We ran vdW-DF-cx on RuPt3Ni2 (space group P3m1) and found that its net magnetic moment μ is 0.31 μB/atom.
When Ga3Al5As8 (space group P3m1) is calculated with PET-MAD-S 1.6 (machine-learned potential), the κl,avg (300 K) is 36.12 W m⁻¹ K⁻¹, the phonon thermal conductivity κph in the plane normal to c at 300 K is 42.33 W m⁻¹ K⁻¹, the c-axis κ_lat at 300 K is 23.72 W m⁻¹ K⁻¹ and the mean κ_lat of the monoisotopic crystal at T = 300 K is 36.64 W m⁻¹ K⁻¹.
When zinc blende indium phosphide (space group F-43m) ((110) biaxial strain, ε = -0.75%) is calculated with DFT (PBEsol), the elastic strain energy is 1.175 meV per atom and the average in-plane stress (tensile positive) is -0.976 GPa.
When KRhSe2 (space group R-3m) is calculated with PET-OMat-S (machine-learned potential), the stiffness matrix element C44 is 25.10 GPa, the ν_VRH is 0.264, the speed of sound (longitudinal, polycrystalline) is 4.065 km/s, the vt (polycrystal) is 2.302 km/s and the Debye temperature ΘD from the average sound velocity is 266.4 K.
When Pb2SiGe2C (space group P3m1) is calculated with DFT (PBEsol) (remark: doubtful: two programs disagree under PBEsol), the mixing energy relative to Pb2SiGe3 and Pb2SiC3 in the P3m1 structure is 73.28 meV per atom.
When RhCuAl2 (space group P4/mmm) is calculated with HSE03, the softest optical mode frequency at q = 0 (negative if unstable) is 103.8 cm⁻¹.
When CsLaO2 (space group R3m) is calculated with revTPSS, the formation energy per atom is -2.56 eV per atom.
We ran revTPSS on CaO2 (calcium peroxide) (space group C2/c) (-4.5% (001) biaxial strain, out-of-plane dimension fixed) and found that its calculated lowest direct bandgap is 3.396 eV.